{"compound": "Ta4CuAu2", "space_group": "Cmmm", "method": "PET-OMat-S (machine-learned potential)", "lowest optical phonon at the zone centre (negative if imaginary) [cm⁻¹]": 49.90}
{"compound": "Si3Ni2", "space_group": "I4/mmm", "method": "PBEsol", "lowest optical phonon at the zone centre (negative if imaginary) [cm⁻¹]": 146.2}
{"compound": "Rb3LiI8", "space_group": "Cm", "method": "r2SCAN", "lowest optical phonon at the zone centre (negative if imaginary) [cm⁻¹]": -124.0, "mean electronic relative permittivity": 4.016, "long-wavelength refractive index (mean over directions)": 2.004}
{"compound": "HfZrSe2Te2", "space_group": "C2/m", "method": "rVV10", "lowest optical phonon at the zone centre (negative if imaginary) [cm⁻¹]": 55.19}
{"compound": "ScSeF", "space_group": "C2/m", "system": "in the unit cell of InSeF", "method": "r2SCAN+D3(BJ)", "lowest optical phonon at the zone centre (negative if imaginary) [cm⁻¹]": 76.17}
{"compound": "In2Al4P5As", "space_group": "P3m1", "method": "PBEsol", "lowest optical phonon at the zone centre (negative if imaginary) [cm⁻¹]": 41.01, "mean lattice thermal conductivity at 300 K [W/(m K)]": 22.29, "lattice thermal conductivity across the c axis at 300 K [W/(m K)]": 28.11, "mean lattice thermal conductivity at 300 K with a single isotope of each element [W/(m K)]": 22.32}
{"compound": "WSiC2", "space_group": "R3m", "method": "PET-MAD-S 1.6 (machine-learned potential)", "lowest optical phonon at the zone centre (negative if imaginary) [cm⁻¹]": 174.6}
{"compound": "Sc4CS3", "space_group": "I4/mmm", "method": "PBEsol", "lowest optical phonon at the zone centre (negative if imaginary) [cm⁻¹]": 120.6, "resistivity from phonons at 300 K (in the basal plane) [μΩ cm]": 24.00, "resistivity from phonons at 300 K (along c) [μΩ cm]": 36.30, "electron-phonon coupling constant λ": 0.445, "electrons' mean free path at 300 K [nm]": 5.803}